CaF$_2$(111), ligand transfer F* + HBr → Br* + HF, which hands Br to a top Ca atom (originally bonded to 7 F), lateral cell area of 1.52 nm² / r2SCAN+rVV10 (remark: this method missed its lab check on barriers; a barrierless path may exist; a higher saddle may lie on the way; the saddle covers only a later part of the step) / activation barrier relative to the initial state: 0.07 eV / TS energy relative to separated reactants: -0.39 eV
4H-SiC, Si-F pair (Si$_{\mathrm{C}}$–F$_{\mathrm{i}}$), 4H host, h site of the C sublattice, 0 charge state, spin-1/2, near-Cs symmetry / r2SCAN on HSE06 geometries (remark: this charge is never the stable one) / total carbon spin population: 0.32 electrons / total fluorine spin population: 0.07 electrons / total silicon spin population: 0.61 electrons
polar Pca2₁ ZrO$_2$ containing Al on 12.5% of cation sites together with compensating O-site vacancies on 3.12% of O sites, epitaxially strained to the (001) plane of the polar phase at +2% biaxial strain, in its own lowest-energy orientation, single Zr$_{28}$Al$_4$O$_{62}$ SQS / r2SCAN+rVV10 (remark: the best-oriented polar phase is strongly distorted) / ECN of Al: 5.2 / average bond length of Al: 1.898 Å / ECN of Zr: 6.2 / average bond length of Zr: 2.130 Å / ECN of O: 3.0 / average bond length of O: 2.093 Å
hydroxylated m-HfO$_2$(001) (7.6 μ-OH per nm²), band of the Mo-Cl stretch of Cl bonded to Mo (one mode per cell) at the reacting site before the step O-H* + O-MoO2Cl* → (O)2MoO2* + HCl (earlier: MoO2Cl2 binds at O-H and loses Cl as HCl), lateral cell size 1.1 nm² / GGA-PBEsol (remark: such values missed their lab check in r2SCAN+rVV10; less sure, as it couples to atoms that were held) / vibrational frequency in the harmonic approximation: 318 cm⁻¹
diamond-cubic Ge, vacancy-O pair (v$_{\mathrm{Ge}}$–O$_{\mathrm{i}}$), spin-polarized, total moment 0 μB at charge state 0 and 1 μB at charge state -1 / HSE (remark: such values missed their lab check) / reorganization energy in charge state 0, from the optimized geometry of charge state -1: 0.11 eV / Huang–Rhys factor on the q = 0 potential energy surface, starting from the q = -1 structure: 9.9 / effective phonon energy ħΩ in charge state 0, along the 0/-1 configuration coordinate: 11 meV / reorganization energy in charge state -1, from the optimized geometry of charge state 0: 0.11 eV / Huang–Rhys factor on the q = -1 potential energy surface, starting from the q = 0 structure: 10 / effective phonon energy ħΩ in charge state -1, along the 0/-1 configuration coordinate: 11 meV
amorphous SiO$_2$ with a surface OH density of 4.1 nm⁻², C atom (in a molecule with no bond to the surface; bonded to 3 H and N; one of 6 alike) of intact adsorbed SiH(NMe2)3, surface concentration Γ = 0.69 nm⁻² / HSE06 ΔSCF on r2SCAN+rVV10 geometries (remark: not checked against measurements; one small patch, and a learned potential made the glass; the surface is metastable, as it has a lower form) / E$_B$(C 1s) − E$_B$(C 1s, C bonded to 3 H and N in gas-phase SiH(NMe2)3): -0.03 eV
bixbyite In2O3 in Ia-3, interstitial N, net spin 0 μB at charge +3 and 1 μB at charge +2 / HSE (remark: from an extrapolated curve; such values missed their lab check) / reorganization energy in charge state +2, from the optimized geometry of charge state +3: 1.57 eV / Huang–Rhys factor on the q = +2 potential energy surface, starting from the q = +3 structure: 36
gaseous SeBr3, name: selenium tribromide / binary-encounter-Bethe (BEB) theory on G0W0 levels//ωB97X-D3(BJ) (remark: not checked against measurements) / electron-impact ionisation rate coefficient for Maxwellian electrons at kT = 2 eV: 6.8e-16 m³/s / electron-impact ionisation rate coefficient for Maxwellian electrons at kT = 3 eV: 5.3e-15 m³/s / electron-impact ionisation rate coefficient for Maxwellian electrons at kT = 5 eV: 3.2e-14 m³/s / electron-impact ionisation rate coefficient for Maxwellian electrons at kT = 10 eV: 1.5e-13 m³/s
TiSi₂ in Fddd, K-on-Ti substitution / r²SCAN / q$_{Bader}$(K): 0.54 e / local magnetic moment on K: 0 μ_B / V$_{rel}$: 22.7 Å3 / nearest K–Si separation: 2.70 Å / nearest K–Ti separation: 3.12 Å
Ga dangling bond (backed by three N) after O addition, near the interface of SiO$_2$ on the polar faces of GaN, 0.7 Å into the GaN from its (0001) gallium-face interface with SiO$_2$ (interface 1) / HSE (remark: one site in one model; the site was built around H, so may be tight; a lower structure may be missing; the passivant also bonds to other atoms; not checked against measurements) / defect passivation energy with a reservoir of O$_2$ molecules and a mid-gap Fermi level in GaN (negative for an exothermic reaction): -0.46 eV / passivation reaction energy (negative if exothermic) from H2O, releasing H2 (Fermi level at mid-gap of GaN): 2.16 eV
the reaction Si3H8* → SiH3SiH2* + SiH3* on Ru/Si-terminated CsCl-type RuSi(110) precovered with 6.2 CO per nm², 0.97 nm² cell / optB88-vdW//rev-vdW-DF2 (remark: the same calculation in rev-vdW-DF2 missed its lab check on clean surfaces' barriers; the barrier may be too high, as the path starts above the reactants' lowest state; the saddle has no imaginary mode on a rigid slab; the surface itself rearranges) / E$_{TS}$ − E(separately adsorbed products): 2.03 eV / E$_a$,app (from the gas-phase reactant): -0.10 eV
CuCl(ads) → Cu(ads) + Cl(ads) on Al-terminated θ-CuAl$_2$(001) with a preadsorbed Cu coverage of 5.5 nm⁻², simulation cell of 1.46 nm² in the surface plane / harmonic transition-state theory on rev-vdW-DF2 (remark: this method missed its lab check on clean surfaces' barriers; the layer has a lower arrangement that the search missed; the surface itself rearranges; the layer rearranges into a lower form than its reference; a lower path, on which other bonds change too, may exist) / log10 of the reactive sticking coefficient at 300 °C: 0.0
Si(100)-(2×1)-H phase with all dimers doubly occupied as H–Si–Si–H, band of the symmetric C-H stretch of CH3 bonded to N (one mode per cell) at the reacting site after the step Si-H* + Hf(NEtMe)4 → Si-NEtMe* + HfH(NEtMe)3, lateral cell size 1.2 nm² / rev-vdW-DF2 (remark: not checked against measurements; the product may have lower forms) / absolute IR intensity A per cell (E-field perpendicular to the surface): 16 km/mol
rutile SnO2 in P42/mnm, Ga on Sn's site next to a vacancy of O, charge +2, spin 1/2, about Cs symmetry, nucleus: Sn with 6 O at 2.05 to 2.11 Å, 4.7 Å from the atom with the most spin, mean of 2 alike / PBEsol on HSE06 geometries (remark: the isotropic part lacks core polarization) / isotropic ¹¹⁹Sn hyperfine coupling constant A$_{iso}$: 26.6 MHz / axial component b of the tin-119 hyperfine tensor (A∥ = A$_{iso}$ + 2b): -0.88 MHz
ZrSi$_2$ in No. 63, one extra P atom, on a Si site, having kicked out the Si atom / r2SCAN + defect scattering theory (remark: not checked against measurements; a host atom left its site as it relaxed) / average residual resistivity per at.% over crystal directions, dilute limit: 63.0 μΩ cm per at.% / residual resistivity increase per at.% of defects along [100], dilute limit: 35.7 μΩ cm per at.% / b-axis residual resistivity per atomic percent in the dilute limit: 127 μΩ cm per at.% / c-axis residual resistivity per atomic percent in the dilute limit: 26.7 μΩ cm per at.%
anatase (TiO$_2$), Y-Y pair (Y$_{\mathrm{Ti}}$–Y$_{\mathrm{Ti}}$), charge -1, spin 1/2, about C1 symmetry, nucleus: Ti with 6 O at 1.80 to 2.25 Å, 2.25 Å from the atom with the most spin / PBEsol on HSE06 geometries / isotropic part of the ⁴⁷Ti hyperfine tensor: 1.73 MHz / axial component of the ⁴⁷Ti hyperfine tensor, (A∥ − a$_{iso}$)/2: -0.06 MHz / ⁴⁷Ti QCC: -33.7 MHz / Voronoi atomic spin population ρ: -0.011 electrons